Computed values

- Ir in No. 225, free-standing 3 nm thick (110) film, 22-layer slab at 300 K, current in the [11̄0] direction: RPBE on rescaled r2SCAN geometries (remark: not checked against measurements) ballistic conductance divided by width (Gb/W) 58.4 G₀/nm, area-normalized ballistic conductance 1.50 ×10¹⁵ S/m², bulk-normalized ballistic conductance per area 0.750, fraction of bulk conductivity at the same constant scattering time 0.603
- bis(N,N'-diisopropylacetamidinato)magnesium adsorbed on α-cristobalite SiO2(101) with 4.9 single silanols per nm², coverage 0.61 per nm², reacted: MgC16H36N4 (with H2 from the surface, on O), 2 Mg-N bonds opened: r2SCAN+rVV10 (remark: this method missed its lab check; other products may be lower) energy of reactive adsorption from the gas phase, negative for exothermic adsorption -3.60 eV
- gas-phase dissociative electron attachment e⁻ + Mo(CO)5(PMe3) → Mo(CO)4(PMe3)⁻ + CO: B2GP-PLYP-D3(BJ)//ωB97X-D3(BJ) (remark: not checked against measurements) thermochemical threshold at 0 K 0.40 eV
- rhombohedral MoS₂, Mg-on-Mo substitution: DD-RSH-CAM distance between Mg and its nearest neighbor S in the -3 charge state 2.47 Å, magnesium displacement from the lattice site in the -3 charge state 0.01 Å
- TiN (100), bare, reaction WCl5 → WCl4* + Cl* at a full inhibitor layer of aniline (bound by aniline → C6H6N* + ½ H2; 4.5 per nm²), 1.78 nm² slab cell, gas phase at 10 Pa: transition-state theory on r2SCAN+rVV10 (remark: not checked against measurements; from a constrained structure, not a true saddle; its electronic state is in doubt; the adsorbed precursor is ionized, so this holds only at about one per cell; the product can fall back, so it assumes a further step that takes 1 s; the top may be a constrained point on the way into the layer; with estimated vibrations) log10 of the net turnover frequency in s⁻¹ at 250 °C, neglecting competing reactions -10.7, log10 of the net turnover frequency in s⁻¹ at 400 °C, neglecting competing reactions -11.7, log10 of the net turnover frequency in s⁻¹ at 550 °C, neglecting competing reactions -12.3
- amorphous gallium zinc oxide with an atomic Ga:Zn ratio of 1:1, H atom (neighbours Zn at 1.60 Å (which has 3 O), Zn at 1.92 Å (3 O); nearest O at 2.51 and 2.68 Å) at an O vacancy holding one H (charge -1; as H on metal; the missing O was bonded to 1 Ga and 3 Zn; nearest metals Ga at 1.5 Å, Zn at 1.7 Å, Zn at 1.8 Å, Zn at 2.0 Å and Ga at 3.3 Å): LAK on r2SCAN geometries (remark: such values missed their lab check, which had only other elements; a learned potential made the glass; metals trap two of the electrons, and in HSE06 such forms are almost never as stable as charge +1) ²H C_Q 0.051 MHz, asymmetry parameter of the nuclear quadrupole interaction 0.49
- a-InGaZnO₄ (low density, 4.75 g/cc), In atom (bonded to 4 O; to 5 O without the defect; 2.57 Å from the defect) at an O vacancy (charge 0; the missing O was bonded to 2 In, 1 Ga and 1 Zn; nearest metals Zn at 1.8 Å, Ga at 1.9 Å, In at 2.6 Å, In at 2.6 Å and Ga at 3.3 Å): r2SCAN meta-GGA (remark: not checked against measurements; a learned potential made the glass; with the core hole its sign may differ) initial-state In 1s core-level shift (CLS) from the mean In binding energy in the defect-free film 0.27 eV, initial-state ΔBE(In 1s) vs. the same atom without the defect 0.28 eV
- the reaction Al(C2H5)2I* → Al(C2H5)I* + C2H5* on Al-terminated Al3Ta(110): optB88-vdW//rev-vdW-DF2 (remark: the same calculation in rev-vdW-DF2 missed its lab check; no saddle was found on the path; the top lies below the separated reactants or products) E_max(proposed path) − E(adsorbed reactant) 0.03 eV, E_max(proposed path) − E(gas-phase reactant) -1.74 eV
- t-phase Hf₀.₅Zr₀.₅O₂ (P42/nmc) with 18.8% Sm (cation-site basis) and 4.69% compensating O vacancies (O-site basis), σ = 0, single SQS configuration, Hf₁₃Zr₁₃Sm₆O₆₁: r2SCAN meta-GGA (remark: not checked against measurements; the tetragonal cell is distorted, and is tetragonal only on average; nearer to cubic than to tetragonal) shortest pseudocubic lattice parameter 5.165 Å, median of the three pseudocubic lattice parameters 5.174 Å, pseudocubic long-axis length 5.190 Å
- H_i near the a-Al₂O₃/a-In₃GaZn₂O₈ interface, d = 5.8 Å from interface 1 into a-Al₂O₃, bonding: 1 O (q = +1), 2 Al (q = -1): HSE06 hybrid DFT (remark: one site in one model; this method missed its lab check) a_iso (1H, atom with the most spin, q = 0) 1406.7 MHz
- clean NiAl(110) slab, C atom (in C5CrO5; bonded to Cr, and to 2 Ni and 2 Al of the surface) of reacted Cr(CO)6 (split into C5CrO5 (on Al and Ni) and CO (on Ni)), surface coverage 1.08 nm⁻²: r2SCAN on r2SCAN+rVV10 geometries (remark: other products may be lower) ground-state partial charge on C from Bader analysis -1.68 e, Bader charge of C with the core hole (hole charge included) -1.74 e, increase in the adsorbate's Bader electron population with the core hole (an overestimate of the charge transfer) 1.05
- C54-TiSi₂(111) surface step SiH₄(a) → SiH₃(a) + H(a) (Si-terminated, 4.4 CH₃CH(CH₃)O/nm² preadsorbed), cell cross-section 1.36 nm^2: harmonic transition-state theory on r2SCAN+rVV10//rev-vdW-DF2 (remark: the same calculation in rev-vdW-DF2 missed its lab check on clean surfaces' barriers; the layer has a lower arrangement that the search missed; the surface itself rearranges; counts from the reactant's rearranged layer; the top may be too high, as its layer is in a higher form than the reactant's; the search may have missed a lower arrangement of the layer) log10 of the reactive sticking probability at 300 °C, assuming no blocking by the layer -8.0
- gas-phase dissociation MoO(OMe)2 → MoO(OMe) + OCH3: PBE0-D3(BJ)//ωB97X-D3(BJ) (remark: not checked against measurements; a ground state's spin is unsure) bond dissociation energy at 0 K 3.57 eV
- pristine Mo(110), reaction Mo(PhEt)2 → C16H19Mo* + H* (by C-H scission; Mo(PhEt)2 = bis(ethylbenzene)molybdenum) at a full inhibitor layer of butylphosphonic acid (bound by BuPO3H2 → PC4H10O3* + ½ H2; 5.9 per nm²), less one molecule per cell,, simulation cell cross-section 1.54 nm²: optB88-vdW//r2SCAN+rVV10 (remark: not checked against measurements; a structure isn't fully relaxed; from a constrained structure, not a true saddle; the reference layer relaxed to a lower form) apparent barrier (transition state vs. separated reactants) 4.39 eV, activation barrier from the adsorbed state 5.15 eV, ΔETS = ETS(with inhibitor) − ETS(without inhibitor), best site on each surface 7.25 eV
- bare Rh(111), surface Rh atom (bonded to H and 9 Rh, and to Al of the adsorbate; 0.1 Å above the adsorbate-free surface's top heavy atom) beside reacted AlHMe2 (split into C2H6Al (on Rh) and H (on Rh)), coverage 1.01 per nm²: r2SCAN+rVV10 (remark: other products may be lower) d_Rh-H 1.79 Å, smallest bonded Rh–Rh distance 2.68 Å, max. Rh-Rh bond distance 2.76 Å, substrate–adsorbate bond distance d(Rh–Al) 2.43 Å
- aqueous species IrCl₆³⁻, octahedral, spin multiplicity 1: ωB97M-V/SMD//B3LYP-D4 with no outer waters Ir–Cl Wiberg BO 0.45
- amorphous Ga2O3, O atom (bonded to 3 Ga; 3.14 Å from the defect) at an O vacancy holding two H (charge 0; as two H on metals; the missing O was bonded to 3 Ga; nearest metals Ga at 1.8 Å, Ga at 1.8 Å, Ga at 2.5 Å, Ga at 3.1 Å and Ga at 3.5 Å): LAK on r2SCAN geometries (remark: such values missed their lab check; a learned potential made the glass) ¹⁷O quadrupole coupling constant (C_Q) 5.85 MHz
- sinoite (Si₂N₂O), antisite N on the O sublattice, charge 0, spin 1/2, about Cs symmetry, nucleus: N with 3 Si at 1.72 to 1.73 Å, 2.76 Å from the atom with the most spin, mean of 2 alike: HSE06 hybrid DFT isotropic part of the nitrogen-14 hyperfine tensor 1.60 MHz, dipolar hyperfine coupling T of ¹⁴N (A∥ = A_iso + 2T) 1.77 MHz, ¹⁴N nuclear quadrupole coupling constant -2.06 MHz, nuclear quadrupole coupling asymmetry η 0.05, N↑ − N↓ in the atom's Voronoi cell 0.028 electrons, net s-electron spin within the atom's projector augmented-wave sphere 0.001 electrons
- 2×1-reconstructed Ge(001), otherwise H-terminated, reaction Si2H6(g) → Si2H5* + H* (dissociative adsorption; Si2H5 goes to the Ge atom and H to the Sn atom) at the two atoms of one dimer (bare Ge and bare Sn), periodic surface cell, 2.56 nm²: r2SCAN+rVV10 d(Si-Ge) of the new bond, product 2.38 Å, d(H-Sn) of the new bond, product 1.72 Å
- amorphous gallium zinc oxide with an atomic Ga:Zn ratio of 2:1, O atom (of those within 4 Å) whose 1s level changes most at an O vacancy holding one H (charge -1; with two electrons trapped on metals): LAK on r2SCAN geometries (remark: such values missed their lab check; a learned potential made the glass; some sites include a lasting rearrangement of the glass; most sites are probably less stable than at charge +1) absolute value of C_Q(¹⁷O), averaged over 6 sites 5.09 MHz, min abs(C_Q) of ¹⁷O over 6 sites 4.32 MHz, maximum magnitude of the ¹⁷O quadrupolar coupling constant C_Q over 6 sites 5.77 MHz, standard deviation (1σ) of the magnitude of the ¹⁷O quadrupolar coupling constant C_Q over 6 sites 0.58 MHz
- zinc blende InP in No. 216, Si-on-P substitution, net charge -1 per defect, number density 1 x 10^20/cm^3, scattering by free charge carriers excluded: HSE06 (partly with r2SCAN force constants) + T-matrix and Boltzmann transport (remark: the same calculation in r2SCAN missed its lab check on dopants that give free carriers; the change in the bonds probably reaches beyond the atoms calculated) mean rate of pure mass-difference scattering of phonons by defects at 0.5 THz 2.8e-05 ns⁻¹, mean rate of pure mass-difference scattering of phonons by defects at 1 THz 0.00055 ns⁻¹, mean rate of pure mass-difference scattering of phonons by defects at 1.5 THz 0.0044 ns⁻¹, mean rate of pure mass-difference scattering of phonons by defects at 2 THz 0.024 ns⁻¹, mean rate of pure mass-difference scattering of phonons by defects at 3 THz 0.018 ns⁻¹
- an O vacancy holding one H in amorphous In-Ga oxide (In:Ga = 1:5), Fermi level at the conduction band minimum, against ½O2 and ½H2: HSE06 (relaxed in HSE06) (remark: a learned potential made the glass; not checked against measurements) formation energy standard deviation among defect sites, charge +1 0.37 eV
- the reaction H2O* → OH* + H* on Si-terminated tetragonal MoSi2(112) precovered with 7.3 O per nm², 1.24 nm² cell: r2SCAN+rVV10//rev-vdW-DF2 (remark: not checked against measurements; the surface itself rearranges; the layer rearranges into a lower form than its reference; the layer has a lower arrangement that the search missed; may include a further rebuilding of the surface) reaction energy with each species adsorbed separately -1.64 eV
- polar orthorhombic (Pca21) ZrO2 with Ti on 3.12% of the cation sites, stress-free, one quasi-random Zr31TiO64 cell: r2SCAN meta-GGA (remark: not checked against measurements) bulk modulus (Voigt–Reuss–Hill average) 186 GPa, modulus of rigidity (Hill average) 102 GPa